Formula & Symmetry & System & Theory & Result \\
\hline
KBaSb & F-43m & temperature: 900, bands: hse06, carriers: holes, doping: 19 & r2SCAN's bands fitted to HSE06's (with spin-orbit coupling) & Eg used (HSE06+SOC) 1.65 eV \\
Mg5ZnSb4 & No. 156 & temperature: 300, bands: hse06 & Boltzmann transport at a constant relaxation time (r2SCAN's bands fitted to HSE06's, with spin-orbit coupling) & undoped Seebeck coefficient at 300 K -200 μV K⁻¹ \\
Y3Ta3OsIr4PtSb6 & No. 189 & - & r2SCAN meta-GGA & E_form -0.6 eV atom⁻¹ \\
B2P2O7F2 & No. 148 & gap: G0W0 & G0W0 from r2SCAN & theoretical G0W0 direct quasiparticle gap 11.35 eV \\